DFT results

1. Pd4PtBi2 (C2/m): r2SCAN meta-GGA average net Bader charge per Pd atom -0.21 e, average net Bader charge per Pt atom -0.47 e, average net Bader charge per Bi atom 0.65 e
2. K3Sc2VSe6 (#12): r2SCAN+rVV10 average net Bader charge per K atom 0.78 e, average net Bader charge per Sc atom 1.82 e, average net Bader charge per V atom 1.47 e, average net Bader charge per Se atom -1.24 e
3. TlScGa2Br6 (#146): r2SCAN+rVV10 average net Bader charge per Tl atom 0.71 e, average net Bader charge per Sc atom 1.91 e, average net Bader charge per Ga atom 0.69 e, average net Bader charge per Br atom -0.67 e
4. Sr4Nb3O10(PO4) (#1): r2SCAN meta-GGA average net Bader charge per Sr atom 1.67 e, average net Bader charge per Nb atom 2.82 e, average net Bader charge per P atom 3.86 e, average net Bader charge per O atom -1.36 e
5. CrMnRu (#74): r2SCAN meta-GGA average net Bader charge per Cr atom 0.44 e, average net Bader charge per Mn atom 0.11 e, average net Bader charge per Ru atom -0.55 e
6. Ca2Pd3ZnSn4 (P-4m2): r2SCAN meta-GGA average net Bader charge per Ca atom 1.44 e, average net Bader charge per Pd atom -0.97 e, average net Bader charge per Zn atom -0.03 e, average net Bader charge per Sn atom 0.02 e
7. Ba3Al2Sb4 (Pnma): r2SCAN+rVV10 average net Bader charge per Ba atom 1.31 e, average net Bader charge per Al atom 1.67 e, average net Bader charge per Sb atom -1.82 e
8. RbLiPuBr5 (#15): r2SCAN+U average net Bader charge per Rb atom 0.88 e, average net Bader charge per Li atom 0.90 e, average net Bader charge per Pu atom 1.96 e, average net Bader charge per Br atom -0.75 e
9. V7Ge (#139): r2SCAN meta-GGA average net Bader charge per V atom 0.19 e, average net Bader charge per Ge atom -1.33 e
10. Zr2Ni2Rh4B (I4/mmm): r2SCAN meta-GGA average net Bader charge per Zr atom 1.77 e, average net Bader charge per Ni atom -0.26 e, average net Bader charge per Rh atom -0.76 e, average net Bader charge per B atom 0.03 e
11. CdC2O4 (#14): r2SCAN meta-GGA average net Bader charge per Cd atom 1.43 e, average net Bader charge per C atom 1.77 e, average net Bader charge per O atom -1.24 e
12. CsCl-type VRu: r2SCAN meta-GGA average net Bader charge per V atom 1.12 e, average net Bader charge per Ru atom -1.12 e